## monoclinic As4 Fe3 V1 (Pm)
DFT-r2SCAN results
number of electrons in occupied 3d states per V atom: 4.0
barycentre of the filled part of the V 3d band referenced to the Fermi energy: -2.01 eV
number of electrons in occupied 3d states per Fe atom: 6.8
barycentre of the filled part of the Fe 3d band referenced to the Fermi energy: -2.58 eV
number of electrons in occupied 4s states per As atom: 1.7
barycentre of the filled part of the As 4s band referenced to the Fermi energy: -11.88 eV